Calculated properties

Sr2MgRuSi2 (P4/nmm) by r²SCAN → crystallographic density Dx 4.14 g/cm3, E_hull (compound itself excluded from the hull) 22 meV per atom, E_coh 4.03 eV atom⁻¹, DOS at the Fermi level 0.21 per eV per atom
CuS (R-3m) by r²SCAN → crystallographic density Dx 4.54 g/cm3, E_hull (compound itself excluded from the hull) 110 meV per atom, E_coh 3.61 eV atom⁻¹, DOS at the Fermi level 0.63 per eV per atom; vs measured: CuS (P63/mmc): density = 4.671 g/cm³, cohesive energy = 670.2 kJ/mol (standard enthalpy of atomisation at 298 K)